At the r2SCAN+SOC level, the (100) MgRuGa surface (space group Amm2, No. 38) (6.3 Å thick) (remark: doubtful: it includes the strain energy of another functional's geometry) shows a specific surface energy of 1.44 J/m2.

At the HISS level, the (11$\bar{2}$0) LiAgC$_{2}$ surface (space group P$\bar{6}$m2, No. 187) (3.8 Å thick) shows a VBM depth below vacuum of 7.40 eV.

At the GGA-PBEsol level, a neutral Sn vacancy in TiMnRhSn (space group F-43m) (32-atom cell, from the pure elements) shows a formation energy of 4.07 eV.

At the revPBE0 level, the neutral V$_{Ge}$ defect (site 1 of 2) in SnGe$_{3}$O$_{8}$ (space group P2/m, No. 10) (cell size N$_{atoms}$ = 48) (remark: doubtful) shows a calculated width of the largest electronic gap close to E$_{F}$ of 1.084 eV.

According to r2SCAN+rVV10, the Ni$_{Ga}$ defect (3-fold site) in FeGa$_{3}$ (space group P4$_{2}$/mnm, No. 136) (on 1 of 24 sublattice sites) (remark: doubtful) has a net spin magnetization integrated over the cell of 5 Bohr magnetons and a maximum local spin moment of 1.810 Bohr magnetons.

At the r²SCAN level, SrYAgSTe$_{2}$ (space group Cmcm, No. 63) shows a formation energy per atom of -1.57 eV/atom.

According to HSE, the neutral V$_{Ba}$ defect (next to 3 Au) in Ba$_{8}$Au$_{5}$Ag (space group I$\bar{4}$, No. 82) (28-atom cell, chemical potentials of the pure elements) (remark: doubtful: it includes the strain energy of another functional's geometry) has a formation energy of 1.00 eV.

According to HSE06+D3, SiTe (space group C2, No. 5) has a mean interlayer distance of 6.997 Å.

At the r2SCAN+D3(BJ) level, Ga$_{3}$AlN$_{4}$ (space group Cm, No. 8) (remark: doubtful: it includes the strain energy of another functional's geometry) shows a formation energy per atom of -0.97 eV/atom.

At the r²SCAN level, the (100) USiS surface (space group P4/nmm, No. 129) (3.7 Å thick) (remark: doubtful: it includes the strain energy of another functional's geometry) shows a specific surface energy of 0.96 J/m2.

At the GGA-PBEsol level, the neutral Ga$_{In}$ defect (site 1 of 4) in In$_{4}$Ga$_{2}$N$_{5}$As (space group P1, No. 1) (24-atom cell, chemical potentials of the pure elements) shows a formation energy of -0.89 eV.

At the r²SCAN level, the (100) In$_{2}$Ga$_{2}$S$_{3}$Se$_{3}$ surface (space group C2, No. 5) (9.5 Å thick) shows a conduction band minimum below the vacuum level of 4.91 eV.